TASK gives CaBe₃O₄ (P6̄2c, No. 190) a theoretical difference between the minimum direct gap and the fundamental gap with the TASK functional of 0.00 eV.